Calculated properties

When the Pd interstitial in monoclinic ScAl₇N₈ (#8) (chemically ordered alloy) is calculated with r2SCAN meta-GGA, the shortest Pd–N bond length, q = +4 is 1.99 Å, the shortest Pd–N bond length, q = +3 is 2.07 Å, the shortest Pd–N bond length, q = +2 is 2.12 Å, the shortest Pd–N bond length, q = +1 is 2.00 Å, the shortest Pd–N bond length, q = 0 is 1.99 Å and the shortest Pd–N bond length, q = -1 is 2.07 Å. When He trapped at a vacancy of Al in RhAl (Pm-3m) (He next to 8 Rh and 6 Al) is calculated with r2SCAN meta-GGA, the ħω_min of the three He normal modes (frozen host) is 60 meV, the He vibrational energy ħω (middle of three modes, frozen host lattice) is 60 meV and the highest He vibrational frequency ħω in the rigid-lattice approximation is 60 meV. When a lone Co adatom on stepped Pd(111) at the B step (triangular microfacet) is calculated with RPBE (remark: the adatom is metastable, as it's lower once it enters or rearranges the surface; the slab's magnetism may be an artefact), the energy change on moving from the terrace to the foot of the step is -0.702 eV. We ran HISS on a B atom occupying a C lattice site next to a Mg atom occupying a Si lattice site in 4H-silicon carbide (C_h plus Si_h, net spin 0 μB at charge +3, 1 μB at charge +2, metastable at charge +2) (remark: it has rearranged away from the named sites; the same atoms are lower as another defect; one charge is never the lowest (negative U); such values missed their lab check) and found that its reorganization energy in charge state +3, from the optimized geometry of charge state +2 is 0.57 eV, its Huang–Rhys factor for lattice relaxation after the charge-state change +2 → +3, evaluated in charge state +3 is 11, its effective phonon frequency ħΩ for charge state +3 in the +3/+2 configuration coordinate diagram is 47 meV, its reorganization energy in charge state +2, from the optimized geometry of charge state +3 is 0.54 eV, its Huang–Rhys factor for lattice relaxation after the charge-state change +3 → +2, evaluated in charge state +2 is 10 and its effective phonon frequency ħΩ for charge state +2 in the +3/+2 configuration coordinate diagram is 47 meV. When 1L AlInTe₃ (α-In₂Se₃ prototype, bottom→top Te-Al-Te-In-Te) (uniform switching at fixed lattice from fourfold-below, sixfold-above, s = path length summed over all atoms, polar form having its fourfold metal below) is calculated with r2SCAN+rVV10 (remark: not checked against measurements), the vertical position of the middle anion relative to the mean of the two metal heights (positive up) at s = 2.99 Å is -0.23 Å, the vertical position of the middle anion relative to the mean of the two metal heights (positive up) at s = 3.5 Å is -0.33 Å, the vertical position of the middle anion relative to the mean of the two metal heights (positive up) at s = 3.89 Å is -0.39 Å, the vertical position of the middle anion relative to the mean of the two metal heights (positive up) at s = 4.42 Å is -0.45 Å, the vertical position of the middle anion relative to the mean of the two metal heights (positive up) at s = 4.65 Å is -0.49 Å and the vertical position of the middle anion relative to the mean of the two metal heights (positive up) at s = 4.9 Å is -0.53 Å. When Si transport along the (11-22)/[1-100] symmetric tilt grain boundary in hexagonal close-packed Ru is calculated with DFT (PBEsol) (remark: the same calculation in r2SCAN missed its lab check), the energy of the segregated solute minus that at its most stable site in bulk Ru is -0.35 eV. When the first intermediate in the aqueous cleavage of the Si-O bond of Si(OSiH3)2(OH)-OH (a cluster model of SiO2) by two HF (3 further explicit waters, etchant at 1 mol/L, its parts already together, associative path; at this point: adduct) is calculated with B3LYP-D4/C-PCM, the length of the Si–O bond to the leaving group is 1.684 Å, the Si-F bond length (entering group) is 1.740 Å and the new bond–leaving group bond angle is 90 °. We ran HSE06-D3(BJ)//r2SCAN+rVV10 with a CCSD(T) cluster correction on the reaction N-H* + Si(OMe)4 → N-Si(OMe)3* + MeOH (first ligand exchange) on β-Si₃N₄(0001) (NH₂: 6.0/nm², NH: 6.0/nm²) (in-plane supercell area of 1.50 nm²) (remark: not checked against measurements) and found that its E(pre-reaction complex) − E(surface) − E(gas-phase reactant) is -0.70 eV, its ΔE from infinitely separated reactants to infinitely separated products is -0.16 eV, its reaction energy from isolated reactants to adsorbed products (before desorption) is -0.31 eV and its desorption energy of the gas-phase product is 0.15 eV. We ran r2SCAN+rVV10 on one Xe atom on free-standing monolayer 1H-MoS2 with a hole of one ring (three Mo and three S columns) (remark: r2SCAN+rVV10 missed its lab check on the few such cases measured; the empty sheet may be in a higher spin state) and found that its adsorption energy at the physisorption minimum (negative for binding) is -0.630 eV. When Si₃Ge in the P-4m2 structure with 2.08% substitution of Si by Zn (7.5×10²⁰ cm⁻³) (ordered alloy, charge-neutral dopants repeated periodically, Si_2Ge_2-coordinated site, cell at the pristine-host r2SCAN lattice, site symmetry mm2 (C2v), spin-orbit omitted) is calculated with HSE06 on r2SCAN geometries (remark: this method missed its lab check; another form is close in energy, and other methods may prefer it), the optical effective mass along c of the undoped host in the rigid-band approximation at the same hole concentration is 0.374 mₑ and the optical effective mass perpendicular to the c axis of the undoped host in the rigid-band approximation at the same hole concentration is 0.375 mₑ. When a zero-bias MIM junction of FE Hf₀.₅Zr₀.₅O₂(001) (Pca2_1) with Mo(110) on both sides (8 cation planes thick, ordered alloy, bcc Mo strained to fit the film, abrupt single-domain model, polarization counted from cubic fluorite, with Zr in place of all the outermost cations at its top interface, polarized toward the top interface, at the interface that the polarization points toward) is calculated with r2SCAN+rVV10 (remark: not checked against measurements), the interfacial O–Mo contact density (O in the film, Mo in the electrode) is 8.8 per nm², the d_min(O_film–Mo_electrode) is 2.10 Å, the mean contact distance d(O_film–Mo_electrode) is 2.14 Å, the interfacial Zr–Mo contact density (Zr in the film, Mo in the electrode) is 30.3 per nm², the d_min(Zr_film–Mo_electrode) is 2.81 Å and the mean contact distance d(Zr_film–Mo_electrode) is 3.30 Å. We ran CCSD(T)//ωB97X-D3(BJ) on the gas-phase dissociative electron attachment e⁻ + SiMe3(CF3) → SiMe2(CF3)⁻ + CH3 (remark: not checked against measurements) and found that its 0 K thermochemical limit for the reaction is 2.22 eV.